Computed values

crystal & system & method & remark & result \\
\hline
low-density amorphous InGaZnO$_4$ (5.53 g/cm³) & In atom (bonded to 5 O; 2.62 Å from the defect) at interstitial H (charge +1; as a hydroxyl; nearest metals In at 2.6 Å, In at 2.6 Å, Ga at 2.8 Å, Zn at 3.1 Å and In at 3.1 Å) & LAK on r²SCAN geometries & such values missed their lab check, which had only other elements; a learned potential made the glass; includes a lasting rearrangement of the glass & quadrupole coupling C_Q of ¹¹⁵In 279 MHz \\
am-In$_2$O$_3$ & In atom (bonded to 6 O; 2.62 Å from the defect) at interstitial H (charge +1; as a hydroxyl; nearest metals In at 2.6 Å, In at 2.6 Å, In at 2.9 Å, In at 3.0 Å and In at 3.2 Å) & HSE06 on r²SCAN geometries & such values missed their lab check, which had only other elements; a learned potential made the glass & quadrupole coupling C_Q of ¹¹⁵In -229 MHz \\
amorphous mixed oxide of indium, gallium and zinc in the atomic proportions 4:2:3 & In atom (with a share of the trapped electrons; neighbours O at 2.10, 2.18, 2.21 and 2.22 Å; nearest metal Ga at 2.91 Å; 4.66 Å from the defect) at interstitial H (charge -1; as a hydroxyl; nearest metals Ga at 2.4 Å, Zn at 2.5 Å, Ga at 2.8 Å, Ga at 2.9 Å and In at 3.0 Å) & LAK on r²SCAN geometries & such values missed their lab check, which had only other elements; a learned potential made the glass; it may ionize in a larger cell; metals trap two of the electrons, and in HSE06 such forms are almost never as stable as charge +1; includes a lasting rearrangement of the glass; the sign means little, as η is near 1 & quadrupole coupling C_Q of ¹¹⁵In -302 MHz; field-gradient asymmetry η 0.97 \\
amorphous In-Ga-Zn oxide (In:Ga:Zn = 3:1:2) & In atom (bonded to 5 O; to 6 O without the defect; 2.42 Å from the defect) at an O vacancy holding two H (charge 0; as two H on metals; the missing O was bonded to 2 In and 1 Ga; nearest metals Ga at 1.8 Å, In at 2.1 Å, In at 2.4 Å, Ga at 3.4 Å and Zn at 3.5 Å) & r2SCAN & such values missed their lab check, which had only other elements; a learned potential made the glass & quadrupole coupling C_Q of ¹¹⁵In -193 MHz; field-gradient asymmetry η 0.14 \\
amorphous In-Ga-O with In:Ga = 1:1 & In atom (bonded to 5 O and 1 H; to 6 O without the defect; 1.97 Å from the defect) at an O vacancy holding two H (charge 0; as two H on metals; the missing O was bonded to 1 In and 2 Ga; nearest metals Ga at 1.8 Å, In at 2.1 Å, Ga at 2.9 Å, Ga at 3.0 Å and Ga at 3.3 Å) & HSE06 on r²SCAN geometries & such values missed their lab check, which had only other elements; a learned potential made the glass; includes a lasting rearrangement of the glass; the sign means little, as η is near 1 & quadrupole coupling C_Q of ¹¹⁵In -217 MHz \\
amorphous In-Ga-Zn oxide (In:Ga:Zn = 4:1:1) & In atom (bonded to 5 O; to 6 O without the defect; 2.45 Å from the defect) at an O vacancy (charge +2; the missing O was bonded to 2 In and 2 Ga; nearest metals Ga at 2.2 Å, In at 2.3 Å, In at 2.5 Å, Ga at 2.8 Å and Zn at 3.3 Å) & LAK on r²SCAN geometries & such values missed their lab check, which had only other elements; a learned potential made the glass; includes a lasting rearrangement of the glass & quadrupole coupling C_Q of ¹¹⁵In 231 MHz \\
amorphous In-Zn oxide (In:Zn = 1:2) & In atom (with a share of the trapped electrons; neighbours O at 2.13, 2.14, 2.25 and 2.31 Å; nearest metal In at 3.00 Å; 4.82 Å from the defect) at an O vacancy holding one H (charge -1; as H on metal; the missing O was bonded to 2 In and 2 Zn; nearest metals Zn at 1.9 Å, Zn at 2.0 Å, In at 2.2 Å, In at 2.4 Å and Zn at 3.3 Å) & HSE06 on r²SCAN geometries & such values missed their lab check, which had only other elements; a learned potential made the glass; it may ionize in a larger cell; metals trap two of the electrons, and in HSE06 such forms are almost never as stable as charge +1 & quadrupole coupling C_Q of ¹¹⁵In 269 MHz; field-gradient asymmetry η 0.53 \\
amorphous mixed oxide of indium, gallium and zinc in the atomic proportions 1:1:4 & In atom (bonded to 5 O; 3.36 Å from the defect) at an O vacancy holding one H (charge -1; as H on metal; the missing O was bonded to 1 In and 3 Zn; nearest metals Ga at 1.5 Å, In at 1.8 Å, Zn at 2.5 Å, Zn at 2.6 Å and Zn at 3.3 Å) & HSE06 on r²SCAN geometries & such values missed their lab check, which had only other elements; a learned potential made the glass; metals trap two of the electrons, and in HSE06 such forms are almost never as stable as charge +1 & quadrupole coupling C_Q of ¹¹⁵In -170 MHz \\